Calculated properties

r²SCAN+U gives Mg2ZnMnO4 [I-42m, #121] an electron density of states mass of 0.33 m_e, an effective density of conduction states at 300 K of 4.7e+18 per cm³, a distance to the next conduction band of its spin of 2.70 eV, a hole mass of 3.1 m_e, a hole density of states mass of 8.6 m_e and an effective density of valence states at 300 K of 6.4e+20 per cm³.